Ga2Al4O9 in P-3c1, neutral O vacancy, site 12g at 0.03 0.37 0.92, O-rich by DFT (r2SCAN) -> formation energy 6.2 eV
Nb4GaC2P in P-6m2, neutral C vacancy (V_C), carbon-rich environment by DFT (r2SCAN) -> formation energy 1.9 eV
Ca10Al6Ge9 in R-3m, neutral Ca vacancy (V_Ca), 18h position, fractional coordinates 0.1, 0.9, 0.25, under calcium-rich conditions by DFT (r2SCAN) -> formation energy 1.9 eV
Ti2Ag in I4/mmm, neutral Ag vacancy (V_Ag), silver-rich environment by DFT (r2SCAN) -> formation energy 1.5 eV
RbZnBe3F9 in P-6c2, neutral Zn vacancy (V_Zn), zinc-rich environment by DFT (r2SCAN) -> formation energy 10.7 eV
MgCdO2 in R-3m, neutral Mg vacancy, Mg-rich by DFT (r2SCAN) -> formation energy 8.4 eV
In3AlN4 in Cm, neutral N vacancy (V_N), Wyckoff position 2a at (0.43, 0, 0.1), N-rich limit by DFT (r2SCAN) -> formation energy 0.6 eV
Ta3Ni2Si in Fd-3m, neutral Ni vacancy (V_Ni), nickel-rich environment by DFT (r2SCAN) -> formation energy 2.3 eV
ZrCo6Ge6 in P6/mmm, neutral Zr vacancy, Zr-rich by DFT (r2SCAN) -> formation energy 1.6 eV
NbFeGe in Amm2, neutral Fe vacancy (V_Fe), lattice site 4e, (x, y, z) = (0.5, 0.13, 0.71), at the Fe-rich chemical potential by DFT (r2SCAN) -> formation energy 0.9 eV
Au2Al in Pnma, neutral Al vacancy (V_Al), aluminum-rich environment by DFT (r2SCAN) -> formation energy 1.1 eV
MnRuRhSb in F-43m, neutral Sb vacancy (V_Sb), antimony-rich environment by DFT (r2SCAN) -> formation energy 2.6 eV
silicon dicarbodiimide in Pn-3m, neutral C vacancy (V_C), carbon-rich environment by DFT (r2SCAN) -> formation energy 3.2 eV
1T-RhTe2 in P-3m1, neutral Te vacancy, Te-rich by r²SCAN+rVV10 -> formation energy 2.2 eV
Sc2Ni2Sn in P4/mbm, neutral Ni vacancy (V_Ni), nickel-rich environment by DFT (r2SCAN) -> formation energy 0.7 eV
monocalcium gallate in Pna21, neutral Ca vacancy (V_Ca), Wyckoff position 4a at (0.18, 0.49, 0.05), Ca-rich limit by DFT (r2SCAN) -> formation energy 10.1 eV
Sc3SeS3 in I4132, neutral Se vacancy (V_Se), selenium-rich environment by DFT (r2SCAN) -> formation energy 4.3 eV
orthorhombic La2TiO5, neutral La vacancy (V_La), 4c site (0.14, 0.25, 0.56), under La-rich conditions by DFT (r2SCAN) -> formation energy 12.7 eV
ZnS in P3m1, neutral S vacancy, site 1a at 0 0 0.34, S-rich by DFT (r2SCAN) -> formation energy 4.0 eV
orthorhombic YFeO3 in Pnma, neutral Fe vacancy, Fe-rich by r²SCAN+U -> formation energy 6.4 eV
germanium(IV) sulfate in C2/c, neutral O vacancy (V_O), Wyckoff site 8f, x = 0.15, y = 0.42, z = 0.58, O-rich chemical potential by r²SCAN+rVV10 -> formation energy 1.9 eV
Y4CS in P2/m, neutral S vacancy (V_S), sulfur-rich environment by DFT (r2SCAN) -> formation energy 5.0 eV
Bi2SiO5 in Cmc21, neutral O vacancy, site 8b at 0.25 0.49 0.22, O-rich by DFT (r2SCAN) -> formation energy 3.8 eV
CeHf3O8 in P-1, neutral Hf vacancy (V_Hf), 2i site at (0.22, 0.71, 0.48), Hf-rich conditions by DFT (r2SCAN) -> formation energy 14.4 eV